Calculated properties

crystal & symmetry & case & functional & density of states within about 0.4 eV of the Fermi level [states/eV per atom] \\
\hline
face-centered cubic gold & - & - & r²SCAN & 0.271 \\
B2 RuGa & Pm-3m & neutral Ru vacancy, 32-atom cell & GGA-PBE & 0.786 \\